Within HSE06 hybrid DFT, YScIn2N4 (P-42m) is found to have a computed Eg^dir of 2.513 eV.

Within HSE06 hybrid DFT, O9SnSr3Ti2 (#164) (ε_[11-20] = -3.6%, uniaxial) is found to have a computed Eg^dir of 4.308 eV.

Within HISS, Ga3Ge3S2Sb3Se (#157) (ε_[11-20] = +1%, uniaxial) is found to have a computed Eg^dir of 1.048 eV.

PS2 (#12) was studied in HSE06+D3(BJ), where its computed Eg^dir equals 1.403 eV.

As2CRb2 (#12) was studied in optB86b-vdW, where its computed Eg^dir equals 1.491 eV.

Within DFT (PBEsol), Ba2Lu2O5 (#123) is found to have a computed Eg^dir of 2.079 eV.

Within TASK, CaMgS2 (#123) (biaxially strained by +3.6% in the (001) plane, cell otherwise fixed) is found to have a computed Eg^dir of 4.319 eV.

Within HSE06 hybrid DFT, bismuth tin oxide (#12) is found to have a computed Eg^dir of 2.980 eV and a directionally averaged hole effective mass (harmonic mean) of 1.568 m₀.

Within DFT-LDA, Bi4As2Se3 (P-3m1) (-3% uniaxial strain along [1-100]) is found to have a computed Eg^dir of 0.354 eV.

InGa3Al4As8 (R3m) was studied in HSE06 hybrid DFT, where its computed Eg^dir equals 1.359 eV and its directionally averaged hole effective mass (harmonic mean) equals 0.288 m₀.

Pb3GeO4 (I4mm) was studied in HSE06 hybrid DFT, where its computed Eg^dir equals 2.727 eV.

pyrite-type N2Si (+2.4% isotropic strain within the (001) plane) was studied in HSE06 hybrid DFT, where its computed Eg^dir equals 7.045 eV.

PbS4Sr2Zn (#10) was studied in DFT (PBEsol), where its computed Eg^dir equals 1.997 eV.

palladous sulfate (#15) was studied in HSE06 hybrid DFT, where its computed Eg^dir equals 3.223 eV.

Within HSE06 hybrid DFT, Au2CuFrSe2 (#12) (+2% uniaxial deformation along [010], cell otherwise fixed) is found to have a computed Eg^dir of 2.510 eV.

Within evGW0@r2SCAN, InO6ScZn3 (#160) (pressurized to 2 GPa) is found to have a computed Eg^dir of 3.315 eV.

Within HSE06 hybrid DFT, F6KRhSr (#149) is found to have a computed Eg^dir of 4.578 eV.

Within TM, ordered Mg0.5Cd0.5Se (#115) (biaxially strained by -3.6% in the (001) plane, cell otherwise fixed) is found to have a computed Eg^dir of 1.948 eV.

CuO6Sc3 (#2) (-1.5% isotropic strain within the (010) plane) was studied in r2SCAN+D3(BJ)-ATM, where its computed Eg^dir equals 1.194 eV.

CNNaO (#148) was studied in HISS+SOC, where its computed Eg^dir equals 6.963 eV.

Au2CsK2RbSb2 (#6) (-1.5% isotropic strain within the (001) plane) was studied in PBE0, where its computed Eg^dir equals 2.239 eV.

Within DFT-LDA, Ba2Ca2GeSiTe8 (#6) is found to have a computed Eg^dir of 0.630 eV.

Cd3Mg4S6Se (#160) was studied in DD-RSH-CAM, where its computed Eg^dir equals 3.693 eV.

strontium hafnium selenide (#2) (with the lattice vectors of BaHfSe3) was studied in HSE06 hybrid DFT, where its computed Eg^dir equals 1.270 eV.